Calculated properties

VASP (PBE-D3) run on SiO₂ (framework type CAN) at T = 346 K and p = 8 bar, unary CF₄ adsorption finished: guest diffusion barrier = 0.0931 RT, log10 of the zero-pressure isotherm slope (Henry constant) in mmol/(g bar) = 0.315